Computed values

hybrid DFT (HSE06) run on SnCs2Cl3Br (space group I4mm), (1 0 0) surface plane, 5.5 Å film finished: mean nearest-neighbour distance = 2.932 Å, slab thickness d between the centres of the outermost atoms = 2.643 Å, minimum atomic pair distance r_min = 2.573 Å
DFT (PBEsol) run on TlSbF6 (space group C2/m), (1 0 0) surface plane, 11.4 Å film finished: mean nearest-neighbour distance = 2.009 Å, slab thickness d between the centres of the outermost atoms = 11.48 Å, minimum atomic pair distance r_min = 1.883 Å
MS2 run on RuCr2 (space group Fd-3m), neutral ruthenium vacancy defect, 24-atom cell, Cr-rich finished: formation energy = 4.47 eV
PBE0 run on Ba3SiO5 (space group I4/mcm), Mo substituting for Si, 1 in 4 (remark: doubtful) finished: computed largest Eg near the Fermi energy = 2.467 eV